ωB97X-D3(BJ) predicts that the gas-phase insertion TaI5 + GeH2 → Ta(GeH2I)I4 (remark: the bond is only partly broken in the product) has a net atomic charge of Ta in the product from Hirshfeld population analysis of 0.25 e and a net atomic charge of Ge in the product from Hirshfeld population analysis of 0.14 e.